First-principles data

At the HISS level, a substitutional Ag impurity at the In site in bixbyite diindium trioxide (In site, CN = 6 (O), d_avg = 2.18 Å, M = 1 μB (q = +1), 0 μB (q = 0), metastable at q = 0) (remark: the host also self-traps holes; such values missed their lab check) shows a vertical emission energy if radiative (hole capture at charge 0) of 0.34 eV and a vertical photoionization energy (hole release from charge +1) of 2.28 eV.
At the r²SCAN level, the N-N pair (N_C–N_i) in 4H-carborundum (No. 186) (at the h site of C, total magnetic moment 1 μ_B for q = +1 and 0 μ_B for q = 0, metastable configuration for q = +1) (remark: one charge would lose its carrier to a band; such energies were too low in their lab check) shows a vertical emission energy if radiative (electron capture at charge +1) of 2.15 eV and a vertical photoionization energy (hole release from charge +1) of 0.45 eV.
At the HISS level, the W-O pair (W_In–O_i) in InGaZnO4 (indium gallium zinc oxide) (No. 10) (with an ordered cation distribution, In sublattice site surrounded by 6 O at 2.19 Å on average, net spin moment 0 μB when the charge is +3 and 1 μB when it is +2, in a metastable geometry when it is +2) (remark: one charge is never the lowest (negative U); such values missed their lab check) shows a vertical emission energy if radiative (electron capture at charge +3) of 0.42 eV, a vertical photoionization energy (electron release from charge +2) of 2.57 eV, a vertical emission energy if radiative (hole capture at charge +2) of 1.48 eV and a vertical photoionization energy (hole release from charge +3) of 3.62 eV.
According to DD-r²SCAN, interstitial O in HfZrO4 (Pc) (net spin 1 μB at charge -1 and 0 μB at charge -2) (remark: one charge is never the lowest (negative U); the host also self-traps holes; such values missed their lab check) has a vertical emission energy if radiative (hole capture at charge -2) of 0.60 eV and a vertical photoionization energy (hole release from charge -1) of 4.01 eV.
According to r²SCAN, the O self-interstitial in monoclinic gallium sesquioxide (total magnetic moment 1 μB for q = -1 and 0 μB for q = -2, metastable configuration at q = -2) (remark: one charge is never the lowest (negative U); a lower electronic state was found; the host also self-traps holes; such energies were too low in their lab check) has a vertical emission energy if radiative (hole capture at charge -2) of 0.67 eV.
According to HSE, a substitutional Ag impurity at the Zr site in monoclinic zirconium(IV) oxide (No. 14) (total magnetic moment 0 μB for q = +1 and 1 μB for q = 0) (remark: the same atoms are lower as another defect; the spin is unsure; one charge is never the lowest (negative U); such energies were too low in their lab check) has a vertical emission energy if radiative (electron capture at charge +1) of 2.29 eV.
At the HISS level, F on O's site next to Sn on Si's site in α-quartz SiO2 (P3221) (net spin 1 μB at charge 0 and 0 μB at charge -1, in a metastable form at charge 0) (remark: it has rearranged away from the named sites; such values missed their lab check) shows a vertical emission energy if radiative (electron capture at charge 0) of 2.29 eV, a vertical photoionization energy (electron release from charge -1) of 5.44 eV, a vertical emission energy if radiative (hole capture at charge -1) of 3.53 eV and a vertical photoionization energy (hole release from charge 0) of 6.68 eV.
At the HISS level, the W interstitial in monoclinic hafnium(IV) oxide (total magnetic moment 0 μB for q = +4 and 1 μB for q = +3) (remark: the spin is unsure; a lower electronic state was found; an unsure charge correction; such values missed their lab check) shows a vertical emission energy if radiative (electron capture at charge +4) of 2.65 eV and a vertical photoionization energy (electron release from charge +3) of 4.74 eV.